First-principles data

r2SCAN+rVV10 shifted to the HSE06 gap run on RbYSeS in P63mc finished: refractive index at long wavelengths = 2.19, electronic permittivity = 4.81, refractive index at 589 nm = 2.31, birefringence at long wavelengths = 0.082, birefringence at 589 nm = 0.109, Abbe number = 14
r2SCAN+U+rVV10 run on Cu2NaCs2Cl6 in No. 12 finished: energy of formation = -1.53 eV/atom
r2SCAN run on ScRh3 in P63/mmc finished: electrons per atom (filled shells, Sc 3d) = 1.8, band centre from the Fermi level (filled shells, Sc 3d) = -2.43 eV, electrons per atom (filled shells, Rh 4d) = 8.3, band centre from the Fermi level (filled shells, Rh 4d) = -2.54 eV
r2SCAN run on Y3Pd7Au2 in R-3m finished: colour CIELAB (L*) = 81, colour CIELAB (a*) = 1, colour CIELAB (b*) = 0.00, colour CIELAB (C*) = 1
r2SCAN run on SnZnCu2Se3S in No. 1 finished: electron mass (at 19° from c) = 0.068 m_e, electron mass (at 12° from a) = 0.072 m_e, electron mass (at 12° from the normal to the ac plane) = 0.078 m_e
r2SCAN run on Mg8PtCu2 in C2/m finished: electrons per atom (filled shells, Pt 5d) = 9.5, band centre from the Fermi level (filled shells, Pt 5d) = -3.41 eV, electrons per atom (filled shells, Cu 3d) = 9.9, band centre from the Fermi level (filled shells, Cu 3d) = -3.20 eV
r2SCAN run on AgZnPdF6 in C2/c finished: field gradient Vzz (Ag) = -4.51 ×10²¹ V/m², field gradient's asymmetry (Ag) = 0.59, field gradient Vzz (Zn) = 3.06 ×10²¹ V/m², field gradient's asymmetry (Zn) = 0.05, quadrupole coupling size (Zn) = 9.03 MHz, highest NQR line (Zn) = 2.71 MHz
r2SCAN+rVV10 run on C26H27NO4 in No. 1 finished: hole mass (at 23° from [110]) = 26 m_e, hole mass (at 7° from [1−10]) = 40 m_e
r2SCAN + SOC run on Ba2B2O5 (barium pyroborate) in No. 14 finished: valence spin splitting = 0.00 meV, valence spin splitting coefficient α = 0.00 eV Å, conduction spin splitting = 0.00 meV, conduction spin splitting coefficient α = 0.00 eV Å
r2SCAN run on RuCo2W in No. 123 finished: calculated band gap = 0.00 eV
r2SCAN+rVV10 shifted to the HSE06 gap run on C2H9ClFeN3O3S in No. 2 finished: calculated onset above band gap = 0.04 eV, onset of direct absorption at 10 per μm = 2.85 eV, direct absorption at 589 nm = 0.00 per μm, efficiency of an ideal solar cell 0.5 μm thick by direct absorption = 9.6 %
r2SCAN run on Ca3LaPd2 in Pmc21 finished: wavelength (dip in reflectance) = 410 nm, reflectance (dip in reflectance) = 36 %